DFT results

## CoP4O12 (No. 2)
r2SCAN+U results
mh* at 16° from [11−1]: 6.1 m_0
mh* at 12° from [111]: 12 m_0
mh* at 12° from [1−10]: 42 m_0